{"compound": "clean (100) surface of germanium with p(2×2) ordering of buckled dimers", "system": "Cl atom (bonded to Si, and to Ge of the surface) of intact adsorbed Si2Cl6, θ = 0.78 nm⁻²", "method": "PBEsol ΔSCF on r2SCAN+rVV10 geometries", "remark": "not checked against measurements; at best metastable, as a reacted form is lower", "Cl 2p3/2 BE shift (reference: Cl attached to Si in Si2Cl6 vapor) [eV]": -2.10}
{"compound": "adsorbate-free Cu (111) facet", "system": "Cl atom (bonded to 3 Cu of the surface) of the adsorbed product of the step AlCl3 → AlCl2* + Cl*, θ = 1.14 nm⁻²", "method": "RPBE ΔSCF on r2SCAN+rVV10 geometries", "remark": "not checked against measurements; the product may have lower forms", "Cl 2p3/2 binding energy shift relative to Cl bonded to Al in gas-phase AlCl3 (work function of the adsorbate-free surface added) [eV]": -3.36}
{"compound": "a-InGaZnO4 (6.9 OH/nm²)", "system": "Cl atom (bonded to Ta, and to In of the surface) of intact adsorbed TaCl5, θ = 0.86 nm⁻²", "method": "HSE06 ΔSCF on r2SCAN+rVV10 geometries", "remark": "not checked against measurements; one small patch, and a learned potential made the glass; the surface is metastable, as it has a lower form; at best metastable, as a reacted form is lower; a bond of the surface opens", "Cl 2p3/2 CLS relative to gas-phase TaCl5 (Cl bonded to Ta, averaged over 5 atoms) [eV]": -2.25}
{"compound": "gaseous chlorine (Cl2)", "system": "Cl atom (bonded to Cl; one of 2 alike), molecule in isolation", "method": "CCSD(T) with a fixed core hole on r2SCAN+rVV10 geometries", "Cl 2p3/2 BE shift (reference: Cl attached to H in HCl vapor) [eV]": 0.45}
{"compound": "siloxane-terminated α-quartz SiO2(0001) surface", "system": "Cl atom (in Cl3Hf; bonded to Hf; Cl-Hf 2.37 Å) of the adsorbed product of the step HfCl4 → HfCl3* + Cl*, θ = 0.70 nm⁻²", "method": "PBEsol ΔSCF on r2SCAN+rVV10 geometries", "remark": "not checked against measurements; the product may have lower forms", "Cl 2p3/2 BE shift (reference: Cl attached to Hf in HfCl4 vapor) [eV]": -1.97}
{"compound": "bare monoclinic ZrO2(-111)", "system": "Cl atom (bonded to 2 Zr of the surface) of reacted WCl6 (split into Cl5W (on O and Zr) and Cl (on Zr)), coverage 0.75 per nm²", "method": "HSE06 ΔSCF on r2SCAN+rVV10 geometries", "remark": "not checked against measurements; other products may be lower", "Cl 2p3/2 BE shift (reference: Cl attached to W in WCl6 vapor) [eV]": -2.65}
{"compound": "amorphous HfO2 surface at a coverage of 6.7 F atoms per nm²", "system": "Cl atom (bonded to Ti; Cl-Ti 2.20 Å) of intact adsorbed TiCl4, θ = 0.84 nm⁻²", "method": "r2SCAN ΔSCF on r2SCAN+rVV10 geometries", "remark": "not checked against measurements; one small patch, and a learned potential made the glass; the surface is metastable, as it has a lower form; a bond of the surface opens", "Cl 2p3/2 BE shift (reference: Cl attached to Ti in TiCl4 vapor) [eV]": -2.34, "initial-state contribution to the chlorine 2p3/2 chemical shift from chlorine bonded to titanium in TiCl4 vapour [eV]": -0.99, "final-state term of ΔBE(Cl 2p3/2) vs. gas-phase TiCl4 (reference Cl bonded to Ti) [eV]": -1.35}
{"compound": "bare wurtzite ZnO(10-10)", "system": "Cl atom (in BCl2; bonded to B) of reacted BCl3 (split into BCl2 (on O and Zn) and Cl (on Zn)), coverage 0.75 per nm²", "method": "r2SCAN ΔSCF on r2SCAN+rVV10 geometries", "remark": "not checked against measurements; other products may be lower", "Cl 2p3/2 BE shift (reference: Cl attached to B in BCl3 vapor) [eV]": -1.22, "initial-state contribution to the chlorine 2p3/2 chemical shift from chlorine bonded to boron in BCl3 vapour [eV]": 0.11, "final-state term of ΔBE(Cl 2p3/2) vs. gas-phase BCl3 (reference Cl bonded to B) [eV]": -1.33}
{"compound": "clean β-Si3N4(0001) surface", "system": "Cl atom (in Cl4Si2; bonded to Si, and to Si of the surface; Cl-Si 2.22 Å, Cl-surface Si 2.33 Å) of reacted Si2Cl6 (split into Cl4Si2 (on N and Si) and 2 × Cl (on Si)), θ = 0.67 nm⁻²", "method": "HSE06 ΔSCF on r2SCAN+rVV10 geometries", "remark": "not checked against measurements; the surface is metastable, as it has a lower form; other products may be lower", "Cl 2p3/2 BE shift (reference: Cl attached to Si in Si2Cl6 vapor) [eV]": -0.42}
{"compound": "adsorbate-free Ru (0001) facet", "system": "Cl atom (in Cl4Ta; bonded to Ta) of the adsorbed product of the step TaCl5 → TaCl4* + Cl*, θ = 0.99 nm⁻²", "method": "RPBE ΔSCF on r2SCAN+rVV10 geometries", "remark": "not checked against measurements; the product may have lower forms", "ΔEB(Cl 2p3/2) + Φ(adsorbate-free surface), relative to the average over 5 Cl bonded to Ta in gaseous TaCl5 [eV]": -2.47}
{"compound": "adsorbate-free Rh (111) facet", "system": "Cl atom (in Cl3MoO; bonded to Mo, and to 2 Rh of the surface) of the adsorbed product of the step MoOCl4 → MoOCl3* + Cl*, θ = 1.01 nm⁻²", "method": "r2SCAN ΔSCF on r2SCAN+rVV10 geometries", "remark": "not checked against measurements; the product may have lower forms", "Cl 2p3/2 binding energy shift relative to Cl bonded to Mo in gas-phase MoOCl4 (work function of the adsorbate-free surface added) [eV]": -2.10, "Cl 2p3/2 BE shift, initial-state part (adsorbate-free surface WF added, reference: Cl bonded to Mo in gas-phase MoOCl4) [eV]": 0.50, "Cl 2p3/2 BE shift due to final-state effects, referenced to Cl bound to Mo in MoOCl4 vapor (WF of the adsorbate-free surface added to the BE) [eV]": -2.60}
{"compound": "hydroxylated anatase TiO2(001) at a terminal OH coverage of 4.7 nm⁻²", "system": "Cl atom (bonded to Si; accepting an H bond from O) of intact adsorbed SiH2Cl2, θ = 0.78 nm⁻²", "method": "PBEsol ΔSCF on r2SCAN+rVV10 geometries", "remark": "not checked against measurements; the real surface's full reconstruction is left out; partly dissociated, with a bond stretched by over 18%", "Cl 2p3/2 BE shift (reference: Cl attached to Si in SiH2Cl2 vapor) [eV]": -1.16}
{"compound": "In2O3(111) (bixbyite, clean surface)", "system": "Cl atom (bonded to O of the surface) of reacted Cl2 (split into Cl (on O) and Cl (on In)), θ = 0.56 nm⁻²", "method": "r2SCAN ΔSCF on r2SCAN+rVV10 geometries", "remark": "not checked against measurements; other products may be lower; less sure, as electrons probably drifted into a level that the hole pulls down", "Cl 2p3/2 binding energy minus that of Cl bonded to Cl in gaseous Cl2 [eV]": -2.48, "final-state contribution to the Cl 2p3/2 core-level shift relative to Cl bonded to Cl in gas-phase Cl2 [eV]": -2.02}
{"compound": "Ir(111)-(2×2) with 0.25 ML of O in fcc sites", "system": "Cl atom (bonded to Si) of intact adsorbed SiMe2Cl2, θ = 0.98 nm⁻²", "method": "RPBE ΔSCF on r2SCAN+rVV10 geometries", "remark": "not checked against measurements; at best metastable, as a reacted form is lower; the hole is probably overscreened in this small cell", "core-level Cl 2p3/2 binding-energy shift (relative to Cl bonded to Si in gaseous SiMe2Cl2, after adding the adsorbate-free surface's work function) [eV]": -0.45}
{"compound": "W(110) surface with a 1/2 ML (2×1) oxygen overlayer in threefold sites", "system": "Cl atom (in ClMoO2; bonded to Mo) of the adsorbed product of the step MoO2Cl2 → MoO2Cl* + Cl*, θ = 0.88 nm⁻²", "method": "PBEsol ΔSCF on r2SCAN+rVV10 geometries", "remark": "not checked against measurements; the product may have lower forms", "Cl 2p3/2 binding energy shift relative to Cl bonded to Mo in gas-phase MoO2Cl2 (work function of the adsorbate-free surface added) [eV]": -3.18}
{"compound": "AlN(10-10), with one F on each top Al and one H on each top N", "system": "Cl atom (bonded to Al of the surface; accepting an H bond from N) of reacted BCl3 (split into BCl2F (with F from the slab, with no bond to the surface) and Cl (on Al)), θ = 1.08 nm⁻²", "method": "r2SCAN ΔSCF on r2SCAN+rVV10 geometries", "remark": "not checked against measurements; other products may be lower", "Cl 2p3/2 BE shift (reference: Cl attached to B in BCl3 vapor) [eV]": -1.76, "initial-state contribution to the chlorine 2p3/2 chemical shift from chlorine bonded to boron in BCl3 vapour [eV]": -0.39, "final-state term of ΔBE(Cl 2p3/2) vs. gas-phase BCl3 (reference Cl bonded to B) [eV]": -1.37}
{"compound": "adsorbate-free Pt (111) facet", "system": "Cl atom (bonded to 3 Pt of the surface) of the adsorbed product of the step SiCl4 → SiCl3* + Cl*, θ = 0.94 nm⁻²", "method": "RPBE ΔSCF on r2SCAN+rVV10 geometries", "remark": "not checked against measurements; the program warned about the relaxation's electronic state; the product may have lower forms", "Cl 2p3/2 binding energy shift relative to Cl bonded to Si in gas-phase SiCl4 (work function of the adsorbate-free surface added) [eV]": -2.56}
{"compound": "structurally distorted (100)-oriented cubic TaN with a bare surface", "system": "Cl atom (in ClSn; bonded to Sn, and to Ta of the surface) of reacted SnCl4 (split into Cl2Sn (on Ta) and 2 × Cl (on Ta)), θ = 0.65 nm⁻²", "method": "PBEsol ΔSCF on r2SCAN+rVV10 geometries", "remark": "not checked against measurements; the thin slab distorts; the surface is metastable, as it has a lower form; the slab is probably too thin, so it may be 0.4 eV off; other products may be lower", "Cl 2p3/2 binding energy shift relative to Cl bonded to Sn in gas-phase SnCl4 (work function of the adsorbate-free surface added) [eV]": -3.93}
{"compound": "bare Mo(110)", "system": "Cl atom (bonded to Al, and to 2 Mo of the surface) of intact adsorbed AlMeCl2, coverage 0.89 per nm²", "method": "RPBE ΔSCF on r2SCAN+rVV10 geometries", "remark": "not checked against measurements; at best metastable, as a reacted form is lower", "core-level Cl 2p3/2 binding-energy shift (relative to Cl bonded to Al in gaseous AlMeCl2, after adding the adsorbate-free surface's work function) [eV]": -2.03}
{"compound": "hydroxylated (111) surface of bixbyite-type Y2O3 with a bridging OH coverage of 3.1 nm⁻²", "system": "Cl atom (bonded to 2 Y of the surface) of reacted MoO2Cl2 (split into ClMoO2 (on O and Y) and Cl (on Y)), θ = 0.52 nm⁻²", "method": "r2SCAN ΔSCF on r2SCAN+rVV10 geometries", "remark": "not checked against measurements; other products may be lower", "Cl 2p3/2 BE shift (reference: Cl attached to Mo in MoO2Cl2 vapor) [eV]": -4.71, "initial-state contribution to the chlorine 2p3/2 chemical shift from chlorine bonded to molybdenum in MoO2Cl2 vapour [eV]": -3.70, "final-state term of ΔBE(Cl 2p3/2) vs. gas-phase MoO2Cl2 (reference Cl bonded to Mo) [eV]": -1.01}
{"compound": "hydroxylated α-Al2O3(0001) surface with 15.3 bridging OH groups per nm²", "system": "Cl atom (in Cl4Ta; bonded to Ta; accepting an H bond from O; one of 4 alike) of the adsorbed product of the step O-H* + TaCl5 → O-TaCl4* + HCl, θ = 0.73 nm⁻²", "method": "r2SCAN ΔSCF on r2SCAN+rVV10 geometries", "remark": "not checked against measurements; the product may have lower forms", "Cl 2p3/2 CLS relative to gas-phase TaCl5 (Cl bonded to Ta, averaged over 5 atoms) [eV]": -3.52, "Cl 2p3/2 CLS, initial-state component, relative to Cl bonded to Ta in TaCl5(g), 5-atom mean [eV]": -2.70, "chlorine 2p3/2 shift, final-state (screening) part, relative to Cl bonded to Ta in gaseous TaCl5, averaged over 5 such atoms [eV]": -0.82}
{"compound": "bare, unpassivated NiSi(010) (space group No. 62, Pnma setting, b shortest)", "system": "Cl atom (bonded to W, and to Ni of the surface; one of 2 alike) of intact adsorbed WCl5, θ = 0.89 nm⁻²", "method": "PBEsol ΔSCF on r2SCAN+rVV10 geometries", "remark": "not checked against measurements; the thin slab distorts; the surface is metastable, as it has a lower form; at best metastable, as a reacted form is lower", "Cl 2p3/2 binding energy shift relative to Cl bonded to H in gas-phase HCl (work function of the adsorbate-free surface added) [eV]": -4.33}
{"compound": "pristine C54 TiSi2(001)", "system": "Cl atom (in Cl3Mo; bonded to Mo, and to Ti of the surface; one of 2 alike) of reacted MoCl5 (split into Cl3Mo (on Si and Ti) and 2 × Cl (on Ti)), θ = 0.64 nm⁻²", "method": "r2SCAN ΔSCF on r2SCAN+rVV10 geometries", "remark": "not checked against measurements; the thin slab distorts; the surface is metastable, as it has a lower form; may be in another magnetic state; other products may be lower", "Cl 2p3/2 binding energy shift relative to Cl bonded to H in gas-phase HCl (work function of the adsorbate-free surface added) [eV]": -5.02, "Cl 2p3/2 BE shift, initial-state part (adsorbate-free surface WF added, reference: Cl bonded to H in gas-phase HCl) [eV]": -0.74, "Cl 2p3/2 BE shift due to final-state effects, referenced to Cl bound to H in HCl vapor (WF of the adsorbate-free surface added to the BE) [eV]": -4.28}
{"compound": "bare Co(0001)", "system": "Cl atom (in AlCl2; bonded to Al) of the adsorbed product of the step AlCl3 → AlCl2* + Cl*, coverage 1.19 per nm²", "method": "PBEsol ΔSCF on r2SCAN+rVV10 geometries", "remark": "not checked against measurements; the product may have lower forms", "Cl 2p3/2 binding energy shift relative to Cl bonded to Al in gas-phase AlCl3 (work function of the adsorbate-free surface added) [eV]": -2.44}